[DFT-r2SCAN] La₂YRh₃C₆ [C2, No. 5]: average bond length from Y to its 14 closest atoms = 2.939 Å, average bond length from La to its 14 closest atoms = 2.964 Å